DFT results

* Si-terminated bare CoSi2(111) surface (outermost trilayer Si-Co-Si), O atom (bonded to 2 Si and Co of the surface) of reacted RuO4 (split into O3Ru (on Co and Si) and O (on Co and Si)), coverage 0.91 per nm²: r²SCAN ΔSCF on r²SCAN+rVV10 geometries (remark: its lab check passed, but had no case like this; other products may be lower) BE(O 1s) relative to the Fermi edge with single-line experimental calibration 530.64 eV
* pristine (-111) facet of m-ZrO2, C atom (bonded to O and Co) of intact adsorbed CoCp(CO)2, coverage 0.75 per nm²: HSE06 ΔSCF on r²SCAN+rVV10 geometries (remark: not checked against measurements; less sure, as electrons probably drifted into a level that the hole pulls down) core-level C 1s binding-energy shift (relative to C bonded to O and Co in gaseous CoCp(CO)2) -1.47 eV
* Al0.67Sc0.33N:Si,C (layered hexagonal, planarity enforced, Si = 2.08% of cations, C = 2.08% of anions), stress-free, one quasi-random Al31Sc16SiCN47 cell: r²SCAN+rVV10 (remark: not checked against measurements) lattice parameter a 3.422 Å, lattice constant c 4.301 Å
* neutral aqueous hydrolysis of Ge(OH)F2–SiH3 (a cluster mimicking SiGe) at the Ge–Si bond, 3 further explicit waters, in pure water, associative path: r²SCAN-D4/SMD//B3LYP-D4 (remark: this method missed its lab check; the change with temperature is unreliable; ωB97M-V's barriers for Ge and SiGe are far above those from measured etch rates) log10 of the reaction rate per bond in 1/s from the Eyring equation for pure water at 80 °C -12.5, log10 of the reaction rate per bond in 1/s from the Eyring equation for pure water at 160 °C -9.4
* (101) surface of α-cristobalite SiO2 with a single-silanol density of 4.9 nm⁻², O atom (in C6H16HfN2O; bonded to Hf; accepting 2 H bonds from O) of the adsorbed product of the step O-Hf(NEtMe)3* + O → O-HfO(NEtMe)2* + NEtMe (earlier: Hf(NEtMe)4 binds at O-H and loses NEtMe as HNEtMe), coverage 0.61 per nm²: r²SCAN+rVV10 (remark: the product may have lower forms) O–Hf bond length 1.87 Å, shortest H-bond length H···A (accepted from O) 1.39 Å, height above the topmost non-hydrogen atom of the adsorbate-free surface 1.3 Å
* GaP (F-43m, No. 216), Ni interstitial at the P core of the perfect 60° dislocation, Burgers vector 1/2⟨110⟩, line along ⟨110⟩, glide plane (111), core structure: glide set, with a 5/7 ring and a single period, one defect per 15.4 Å of line: r²SCAN (remark: this method missed its lab check in Si) defect–dislocation binding energy for q = 0, positive for attraction 1.37 eV, defect–dislocation binding energy for q = +1, positive for attraction 1.51 eV
* amorphous Ga-Zn-O with Ga:Zn = 1:5, Zn atom (with a share of the trapped electrons; neighbours O at 1.99, 2.00 and 2.12 Å; nearest metal Ga at 2.43 Å; 2.71 Å from the defect) at interstitial H (charge -1; as a hydroxyl; nearest metals Zn at 2.4 Å, Zn at 2.6 Å, Zn at 2.7 Å, Zn at 2.7 Å and Zn at 2.7 Å): r²SCAN (remark: such values missed their lab check; a learned potential made the glass; metals trap two of the electrons, and in HSE06 such forms are almost never as stable as charge +1; includes a lasting rearrangement of the glass) electric quadrupole interaction constant C_Q(⁶⁷Zn) -21.2 MHz, quadrupolar asymmetry 0.83
* amorphous Ga-Zn-O with Ga:Zn = 1:2, O atom (bonded to 1 Ga and 3 Zn; 3.12 Å from the defect) at an O vacancy with one H 4.0 Å away (charge -1; as H on metal; the missing O was bonded to 1 Ga and 2 Zn; the metals nearest to the vacant site are Zn at 1.4 Å, Zn at 1.7 Å, Ga at 2.1 Å, Ga at 3.1 Å and Zn at 3.2 Å): r²SCAN (remark: not checked against measurements; a learned potential made the glass; metals trap two of the electrons, and in HSE06 such forms are almost never as stable as charge +1; without the cell's charged background, about 0.2 eV higher per unit of positive charge; with the core hole its sign may differ) ΔEB(O 1s, initial state) with respect to the pristine-film O average 0.37 eV, initial-state contribution to the O 1s binding energy shift, referenced to the same atom with no defect present -0.02 eV
* gas-phase reaction between SnCl2 and SiCl2 yielding the insertion product Sn(SiCl3)Cl: r²SCAN-D4//ωB97X-D3(BJ) heat of reaction ΔH at 298 K -116.1 kJ/mol
* F-covered anatase TiO2(101) surface with 5.2 nm⁻² terminal and 5.2 nm⁻² bridging F, C atom (bonded to 2 O and C) of intact adsorbed acetic acid, coverage 0.86 per nm²: PBEsol ΔSCF on r²SCAN+rVV10 geometries (remark: its lab check passed, but had no case like this; less sure, as electrons probably drifted into a level that the hole pulls down) C 1s core ionization energy (relative to the vacuum level of the surface with no adsorbate, calibrated using one experimental peak) 295.67 eV
* wurtzite AlN (P63mc), C on N's site next to Ga on Al's site, charge +1, spin 1, about C1 symmetry, nucleus: Al with 3 N at 1.85 Å and 1 C at 2.15 Å, 2.15 Å from the atom with the most spin: HSE ²⁷Al CQ 18.3 MHz, η_EFG 0.03, net unpaired spin inside the atomic Voronoi polyhedron 0.072 electrons, net s-electron spin within the atom's projector augmented-wave sphere -0.002 electrons, integrated p spin density inside the atomic PAW sphere 0.027 electrons, atomic d spin population ρd (PAW sphere) 0.018 electrons
* (010) surface of fluorinated β-Ga2O3, 11.6 F atoms/nm², ligand transfer F* + AlCl(CH3)2 → Cl* + AlF(CH3)2, which hands Cl to a top Ga atom (originally bonded to 3 F and 2 O), 1.37 nm² cell: rev-vdW-DF2//r²SCAN+rVV10 (remark: not checked against measurements; the ligand ends on another atom; the surface is metastable, as it has a lower form) reaction energy from the separated reactants to the separated products -0.58 eV, E_des of the gaseous product 1.33 eV
* ordered Hf0.5Zr0.5O2 (Pc, No. 7), Y_{Hf}–F_{O}, an ordered alloy, in its lowest form at each charge: r²SCAN (remark: not checked against measurements) lowest diagonal component of the elastic dipole tensor in its principal axes, for charge state -2 and a Fermi level at the valence band edge (positive if it swells the crystal) 7.1 eV, elastic dipole tensor, middle principal component, q = -2, EF at VBM, positive if the defect expands the lattice 15.8 eV, P1 in the -2 charge state for EF = Ev (elastic dipole principal values ordered P1 ≥ P2 ≥ P3, positive for dilatation of the crystal) 24.7 eV
* layered hexagonal (held flat) AlN with Mg on 12.5% of the cation sites and Hf on 12.5% of the cation sites, with the dopants filling adjacent basal planes in turn, stress-free, Al36Mg6Hf6N48 cell: r²SCAN (remark: not checked against measurements) relative energy with respect to the wurtzite phase 168.6 meV per formula unit
* zinc-blende Si0.5Ge0.5 (F-43m, No. 216), V_{Si}–Sn_{Ge}, an ordered alloy, charge -1, spin 1/2, about Cs symmetry, nucleus: Si with 4 Ge at 2.39 to 2.41 Å, 2.41 Å from the atom with the most spin, mean of 2 alike: DD-PBE0 on HSE06 geometries (remark: sensitive to the k-mesh; the isotropic part lacks core polarization) ²⁹Si Fermi contact term -7.04 MHz, axial component b of the ²⁹Si hyperfine tensor (A∥ = a + 2b) -4.22 MHz
* single Ta atom on unsupported pristine trigonal-prismatic (1H) monolayer WSe2 at 4% equibiaxial tensile strain, where it lands, in a periodic sheet of 81 atoms: HSE06+rVV10 on r²SCAN+rVV10 geometries energy of the highest occupied state referenced to the atom-side vacuum level -4.56 eV, E_LUMO vs. vacuum level on the side with the atom -4.13 eV